According to MS0, ordered K₀.₂₅Rb₀.₇₅ClF in Amm2, #38 has a mixing enthalpy with respect to I4/mmm RbClF and I4/mmm KClF of 4.103 meV atom⁻¹.
At the mBEEF level, ordered K₀.₅Rb₀.₅ClF in Cmcm, #63 shows a mixing enthalpy with respect to I4/mmm RbClF and I4/mmm KClF of 6.235 meV atom⁻¹.